Computed values

Q: What does r2SCAN ΔSCF on r2SCAN+rVV10 geometries give for a surface Hf atom (bonded to 3 O and 3 F, and to O of the adsorbate; 2.7 Å below the adsorbate-free surface's top heavy atom) beside intact adsorbed H2O on amorphous HfO2 with 6.7 F atoms/nm² (adsorbed at a surface density of 0.84 × 10¹⁴ per cm²) (remark: its lab check passed, but had no case like this; one small patch, and a learned potential made the glass; the surface is metastable, as it has a lower form; its calibration, in a metal, may not carry over; a bond of the surface opens; less sure for a transition metal in a compound)?
A: The Hf 4f7/2 core-level binding energy (CLBE, from the surface's pre-adsorption vacuum level, aligned to one measured peak) is 22.61 eV.

Q: What does PBEsol ΔSCF on r2SCAN+rVV10 geometries give for a Hf atom (bonded to 4 Cl, and to C of the surface) of intact adsorbed HfCl4 on bare diamond(100) with an (2×1) reconstruction of symmetric dimers (adsorbed at a surface density of 0.99 × 10¹⁴ per cm²) (remark: its lab check passed, but had no case like this; a lower magnetic state wasn't used; its calibration, in a metal, may not carry over; less sure, as electrons probably drifted into a level that the hole pulls down; less sure for a transition metal in a compound)?
A: The Hf 4f7/2 core-level binding energy (CLBE, from the surface's pre-adsorption vacuum level, aligned to one measured peak) is 22.16 eV.

Q: What does PBEsol ΔSCF on r2SCAN+rVV10 geometries give for a Hf atom (in a molecule with no bond to the surface; bonded to O and 11 C) of intact adsorbed Hf(MeCp)2Me(OMe) on hydroxylated α-Al2O3(0001) termination with 15.3 μ-OH/nm² (adsorbed at a surface density of 0.73 × 10¹⁴ per cm²) (remark: its lab check passed, but had no case like this; its calibration, in a metal, may not carry over; less sure for a transition metal in a compound)?
A: The Hf 4f7/2 core-level binding energy (CLBE, from the surface's pre-adsorption vacuum level, aligned to one measured peak) is 19.97 eV.

Q: What does HSE06 ΔSCF on r2SCAN+rVV10 geometries give for a Hf atom (in a molecule with no bond to the surface; bonded to 3 N and 5 C) of intact adsorbed HfCp(NMe2)3 on β-Si3N4 (0001) facet functionalized with NH2 at 6.0/nm² and NH at 6.0/nm² (adsorbed at a surface density of 0.67 × 10¹⁴ per cm²) (remark: its lab check passed, but had no case like this; its calibration, in a metal, may not carry over; less sure for a transition metal in a compound)?
A: The Hf 4f7/2 core-level binding energy (CLBE, from the surface's pre-adsorption vacuum level, aligned to one measured peak) is 19.68 eV.

Task: estimate the r2SCAN ΔSCF on r2SCAN+rVV10 geometries result for a Hf atom (in a molecule with no bond to the surface; bonded to 3 N and 5 C) of intact adsorbed HfCp(NMe2)3 on α-cristobalite SiO2(101) with 2.4 OSiMe3 and 2.4 OH per nm² (coverage 0.61 per nm²) (remark: its lab check passed, but had no case like this; one of several forms of this termination; its calibration, in a metal, may not carry over; less sure for a transition metal in a compound).
Answer: Hf 4f7/2 core-level binding energy (CLBE, from the surface's pre-adsorption vacuum level, aligned to one measured peak) 19.74 eV

Q: What does PBEsol ΔSCF on r2SCAN+rVV10 geometries give for a Hf atom (in C13H17HfO; bonded to O and 10 C, and to O of the surface) of reacted Hf(MeCp)2Me(OMe) (split into C13H17HfO (on O) and CH3 (on Cu)) on clean Cu2O(111) (adsorbed at a surface density of 0.81 × 10¹⁴ per cm²) (remark: its lab check passed, but had no case like this; another termination may be more stable; the surface is metastable, as it has a lower form; includes a rearrangement of the slab; its calibration, in a metal, may not carry over; other products may be lower; less sure, as electrons probably drifted into a level that the hole pulls down; less sure for a transition metal in a compound)?
A: The Hf 4f7/2 core-level binding energy (CLBE, from the surface's pre-adsorption vacuum level, aligned to one measured peak) is 21.21 eV.

Q: What does PBEsol ΔSCF on r2SCAN+rVV10 geometries give for a Hf atom (bonded to 4 Cl, and to 2 O of the surface) of intact adsorbed HfCl4 on Si(111) with OH chemisorbed on all top-layer Si atoms, one per atom (adsorbed at a surface density of 0.87 × 10¹⁴ per cm²) (remark: its lab check passed, but had no case like this; an idealized termination; its calibration, in a metal, may not carry over; less sure, as electrons probably drifted into a level that the hole pulls down; less sure for a transition metal in a compound)?
A: The Hf 4f7/2 core-level binding energy (CLBE, from the surface's pre-adsorption vacuum level, aligned to one measured peak) is 21.45 eV.

Q: What does PBEsol ΔSCF on r2SCAN+rVV10 geometries give for a Hf atom (bonded to 3 N and C, and to 3 W of the surface) of intact adsorbed HfCp(NMe2)3 on clean W(110) (adsorbed at a surface density of 0.88 × 10¹⁴ per cm²) (remark: its lab check passed, but had no case like this; partly dissociated, with a bond stretched by over 18%; its calibration, in a metal, may not carry over; less sure for a transition metal in a compound)?
A: The Hf 4f7/2 core-level binding energy (CLBE, Fermi-level reference, aligned to one measured peak) is 14.81 eV.

Q: What does PBEsol ΔSCF on r2SCAN+rVV10 geometries give for a Hf atom (in C6H18HfN3; bonded to 3 N, and to Ge of the surface) of the adsorbed product of the step Ge-H* + Hf(NMe2)4 → Ge-Hf(NMe2)3* + HNMe2 on Ge(111), with one H on each top Ge atom (coverage 0.80 per nm²) (remark: its lab check passed, but had no case like this; its calibration, in a metal, may not carry over; the product may have lower forms; less sure, as electrons probably drifted into a level that the hole pulls down; less sure for a transition metal in a compound)?
A: The Hf 4f7/2 core-level binding energy (CLBE, from the surface's pre-adsorption vacuum level, aligned to one measured peak) is 19.95 eV.

Q: What does PBEsol ΔSCF on r2SCAN+rVV10 geometries give for a Hf atom (bonded to 4 O, and to Mo of the surface) of intact adsorbed Hf(OiPr)4 on bare Mo(110) (coverage 0.65 per nm²) (remark: its lab check passed, but had no case like this; its calibration, in a metal, may not carry over; less sure for a transition metal in a compound)?
A: The Hf 4f7/2 core-level binding energy (CLBE, Fermi-level reference, aligned to one measured peak) is 15.12 eV.